compound & space group & method & result \\
\hline
tetragonal Nd$_2$CdGe$_2$ & P4/mbm & r2SCAN meta-GGA & resistivity–mean free path product along the worst axis 41.9 ×10⁻¹⁶ Ω m² \\
rhombohedral Mg$_2$FeCo$_3$ & R-3m & r2SCAN meta-GGA & unscreened free-carrier plasma energy ħω_p 6.13 eV; lowest plasmon frequency 13.06 eV; plasmonic FOM (−Re ε/Im ε) at 633 nm 0.63; absorptance averaged over the solar spectrum in the opaque limit 29 %; visible transmittance T$_{vis}$ at a film thickness of 10 nm 26 %; spectral width of the hyperbolic regime 0.00 eV \\